15R-SiC (space group R3m), +1% biaxial strain in the (0001) plane; PBEsol; hole mass (harmonic mean over directions) 0.537 m_e; energy relative to the unstrained cell 3.763 meV/atom; mean in-plane stress, positive in tension 5.728 GPa [observed: unstrained SiC (α, hexagonal, P63mc): hole mass 1 m_e]
Pb2SnTiO6 (space group P4/mmm), at 6 GPa; PBEsol; hole mass (harmonic mean over directions) 0.447 m_e
Li4Nb3Mn3Te2O16 (space group Cm); r2SCAN (remark: not the ground state; doubtful); hole mass (harmonic mean over directions) 8.733 m_e
norsethite BaMgC2O6 (space group R-3m), +0.75% biaxial strain in the (10-10) plane; PBE; hole mass (harmonic mean over directions) 1.873 m_e; energy relative to the unstrained cell 0.456 meV/atom; mean in-plane stress, positive in tension 0.999 GPa
2H-CuInO2 (space group P63/mmc), +2% uniaxial strain along [0001]; mBJ (remark: doubtful); hole mass (harmonic mean over directions) 3.735 m_e
LiBiV4O12 (space group P-1), at 2.5 GPa; r2SCAN; hole mass (harmonic mean over directions) 0.951 m_e
Cd4SiS6 (space group Cc), +1.5% shear strain between [010] and [001]; PBEsol; hole mass (harmonic mean over directions) 1.260 m_e; energy relative to the unstrained cell 0.304 meV/atom; shear stress 0.285 GPa
LaLuY2O6 (space group Pm); LAK; hole mass (harmonic mean over directions) 1.224 m_e
Pb5S2Se3 (space group R-3m); PBE (remark: doubtful); hole mass (harmonic mean over directions) 0.136 m_e
YInN2 (space group P3m1); LDA (remark: doubtful); hole mass (harmonic mean over directions) 2.296 m_e
ordered Cd0.5Zn0.5S (space group P-4m2), on the lattice of CdZnSe2; PBEsol; hole mass (harmonic mean over directions) 0.273 m_e
Pb2HfSnO6 (space group P4/mmm), at 20 GPa; r2SCAN; hole mass (harmonic mean over directions) 0.478 m_e
NiPO4 (space group P3121); PBE (remark: doubtful: the gap is so narrow that the bands may be inverted); hole mass (harmonic mean over directions) 1.805 m_e
GeSiN2O (space group Cm); PBEsol (remark: doubtful); hole mass (harmonic mean over directions) 3.098 m_e
W3MoSe8 (space group Pmm2); PBE+D3(BJ); hole mass (harmonic mean over directions) 0.860 m_e
Si3TiO8 (space group Cmmm); RPBE (remark: doubtful); hole mass (harmonic mean over directions) 1.446 m_e